Relaxed structures from a DFT study of the reaction PH3(g) + CH3* → PH2* + CH4(g) (exchange with a surface group; the molecule's H atom bonds to the surface group's C atom, and the rest of the molecule stays on the surface) at a surface Ga atom at the trench's edge on otherwise clean GaAs(001)-β2(2×4)

They can include metastable forms and reference structures, such as a clean host or a free molecule. Learned potentials proposed many of the starting structures, and made any amorphous part.

A slab (As56Ga44H27P), relaxed in r2SCAN+rVV10 with the first 56 atoms held:
128
Lattice="15.9741 0 0 0 15.9741 0 0 0 22.5" pbc="T T F"
H 0.833 0 6
H 3.16 0 6
H 7.154 0 6
H 8.82 0 6
H 11.147 0 6
H 15.141 0 6
H 3.16 3.994 6
H 4.827 3.994 6
H 7.154 3.994 6
H 11.147 3.994 6
H 12.814 3.994 6
H 15.141 3.994 6
H 0.833 7.987 6
H 3.16 7.987 6
H 7.154 7.987 6
H 8.82 7.987 6
H 11.147 7.987 6
H 15.141 7.987 6
H 3.16 11.981 6
H 4.827 11.981 6
H 7.154 11.981 6
H 11.147 11.981 6
H 12.814 11.981 6
H 15.141 11.981 6
As 1.997 0 6.994
As 5.99 0 6.994
As 9.984 0 6.994
As 13.977 0 6.994
As 1.997 3.994 6.994
As 5.99 3.994 6.994
As 9.984 3.994 6.994
As 13.977 3.994 6.994
As 1.997 7.987 6.994
As 5.99 7.987 6.994
As 9.984 7.987 6.994
As 13.977 7.987 6.994
As 1.997 11.981 6.994
As 5.99 11.981 6.994
As 9.984 11.981 6.994
As 13.977 11.981 6.994
Ga 1.997 1.997 8.406
Ga 5.99 1.997 8.406
Ga 9.984 1.997 8.406
Ga 13.977 1.997 8.406
Ga 1.997 5.99 8.406
Ga 5.99 5.99 8.406
Ga 9.984 5.99 8.406
Ga 13.977 5.99 8.406
Ga 1.997 9.984 8.406
Ga 5.99 9.984 8.406
Ga 9.984 9.984 8.406
Ga 13.977 9.984 8.406
Ga 1.997 13.977 8.406
Ga 5.99 13.977 8.406
Ga 9.984 13.977 8.406
Ga 13.977 13.977 8.406
As 4.013 2.004 9.807
As 11.973 1.965 9.76
As 0.047 2.075 9.759
As 8.004 2.086 9.809
As 8.002 5.903 9.803
As 4.014 5.979 9.811
As 4.013 9.999 9.807
As 8.006 10.045 9.813
As 11.973 9.953 9.757
As 0.047 10.063 9.759
As 8.004 13.895 9.808
As 4.015 13.969 9.811
As 12.047 5.991 9.912
As 15.955 5.952 9.897
As 15.957 13.94 9.897
As 12.048 13.98 9.902
Ga 8.059 0.004 11.069
Ga 4.066 7.992 11.149
Ga 8.082 7.961 11.087
Ga 4.077 0.001 11.161
Ga 12.333 0.074 11.226
Ga 15.783 0.105 11.162
Ga 12.299 8.074 11.243
Ga 15.767 8.092 11.158
Ga 12.165 3.878 11.293
Ga 15.904 3.92 11.348
Ga 4.092 3.988 11.282
Ga 12.209 11.879 11.263
Ga 15.914 11.909 11.347
Ga 4.098 11.983 11.287
Ga 8.056 11.97 11.343
Ga 8.078 4.006 11.36
As 1.939 8.005 12.448
As 10.141 7.952 12.439
As 10.151 15.971 12.417
As 1.95 0.014 12.453
As 6.09 0.002 12.466
As 6.083 7.999 12.452
As 14.077 0.731 12.817
As 14.03 3.268 12.813
As 2.082 3.985 12.76
As 6.061 3.972 12.827
As 10.079 4 12.774
As 14.068 8.724 12.818
As 14.034 11.262 12.814
As 2.088 11.984 12.761
As 6.065 11.987 12.84
As 10.093 11.982 12.768
Ga 2.684 1.851 13.826
Ga 9.501 1.857 13.798
Ga 2.633 6.139 13.797
Ga 2.669 9.845 13.817
Ga 9.516 9.838 13.788
Ga 2.674 14.132 13.805
Ga 9.472 14.124 13.8
Ga 5.936 6.165 14.03
Ga 6.086 1.785 14.114
Ga 10.173 6.13 14.089
Ga 6.057 9.793 14.09
Ga 6.081 14.185 14.105
H 12.899 5.776 14.572
As 8.047 6.832 15.203
P 11.997 6.326 15.526
As 4.137 1.248 15.617
As 8.049 1.257 15.602
As 4.089 6.731 15.601
As 4.124 9.241 15.607
As 8.035 9.286 15.591
As 4.128 14.715 15.603
As 8.034 14.72 15.609
H 11.753 5.059 16.127
H 8.027 6.385 16.646

A slab (As56Ga44H27P), relaxed in r2SCAN+rVV10 with the first 56 atoms held:
128
Lattice="15.9741 0 0 0 15.9741 0 0 0 22.5" pbc="T T F"
H 0.833 0 6
H 3.16 0 6
H 7.154 0 6
H 8.82 0 6
H 11.147 0 6
H 15.141 0 6
H 3.16 3.994 6
H 4.827 3.994 6
H 7.154 3.994 6
H 11.147 3.994 6
H 12.814 3.994 6
H 15.141 3.994 6
H 0.833 7.987 6
H 3.16 7.987 6
H 7.154 7.987 6
H 8.82 7.987 6
H 11.147 7.987 6
H 15.141 7.987 6
H 3.16 11.981 6
H 4.827 11.981 6
H 7.154 11.981 6
H 11.147 11.981 6
H 12.814 11.981 6
H 15.141 11.981 6
As 1.997 0 6.994
As 5.99 0 6.994
As 9.984 0 6.994
As 13.977 0 6.994
As 1.997 3.994 6.994
As 5.99 3.994 6.994
As 9.984 3.994 6.994
As 13.977 3.994 6.994
As 1.997 7.987 6.994
As 5.99 7.987 6.994
As 9.984 7.987 6.994
As 13.977 7.987 6.994
As 1.997 11.981 6.994
As 5.99 11.981 6.994
As 9.984 11.981 6.994
As 13.977 11.981 6.994
Ga 1.997 1.997 8.406
Ga 5.99 1.997 8.406
Ga 9.984 1.997 8.406
Ga 13.977 1.997 8.406
Ga 1.997 5.99 8.406
Ga 5.99 5.99 8.406
Ga 9.984 5.99 8.406
Ga 13.977 5.99 8.406
Ga 1.997 9.984 8.406
Ga 5.99 9.984 8.406
Ga 9.984 9.984 8.406
Ga 13.977 9.984 8.406
Ga 1.997 13.977 8.406
Ga 5.99 13.977 8.406
Ga 9.984 13.977 8.406
Ga 13.977 13.977 8.406
As 11.971 1.947 9.768
As 4.013 1.997 9.806
As 0.048 2.076 9.751
As 8.004 2.074 9.812
As 8.005 5.889 9.813
As 4.014 5.973 9.81
As 4.013 9.998 9.806
As 11.974 9.963 9.754
As 0.047 10.065 9.757
As 8.004 10.074 9.811
As 8.007 13.931 9.821
As 4.014 13.966 9.807
As 15.955 5.949 9.895
As 12.045 5.981 9.905
As 15.956 13.936 9.889
As 12.046 13.988 9.906
Ga 8.045 7.976 11.046
Ga 8.094 0.028 11.141
Ga 15.78 0.102 11.144
Ga 4.061 7.987 11.141
Ga 12.358 8.065 11.197
Ga 15.78 8.091 11.15
Ga 4.084 15.967 11.163
Ga 12.275 0.064 11.279
Ga 12.17 3.874 11.287
Ga 15.901 3.916 11.343
Ga 4.089 3.979 11.282
Ga 12.204 11.89 11.263
Ga 15.915 11.911 11.344
Ga 4.095 11.983 11.285
Ga 8.051 12.003 11.347
Ga 8.07 3.978 11.373
As 1.946 0.009 12.432
As 1.939 8.005 12.445
As 10.165 8.039 12.384
As 10.14 0.084 12.514
As 6.079 7.993 12.456
As 6.081 15.971 12.476
As 14.089 0.724 12.799
As 14.032 3.266 12.808
As 10.087 3.848 12.793
As 6.051 3.935 12.837
As 2.074 3.971 12.751
As 14.076 8.725 12.809
As 14.033 11.262 12.808
As 2.083 11.987 12.755
As 6.056 11.994 12.843
As 10.089 12.016 12.774
Ga 9.733 6.056 13.64
Ga 2.651 1.834 13.833
Ga 2.608 6.125 13.787
Ga 2.661 9.853 13.808
Ga 9.498 9.886 13.786
Ga 2.656 14.139 13.804
Ga 9.455 14.167 13.829
Ga 5.87 6.131 13.998
Ga 6.041 9.8 14.081
Ga 6.061 14.19 14.128
Ga 6.07 1.746 14.16
Ga 9.929 1.776 14.315
H 12.706 1.461 15.07
As 7.997 6.849 15.189
As 4.078 1.246 15.63
As 4.064 6.728 15.594
As 4.115 9.237 15.599
As 8.031 9.288 15.59
As 4.09 14.712 15.614
As 7.994 14.705 15.645
As 7.946 1.235 15.661
P 11.676 2.055 15.845
H 11.35 0.839 16.509
H 8.194 6.295 16.578
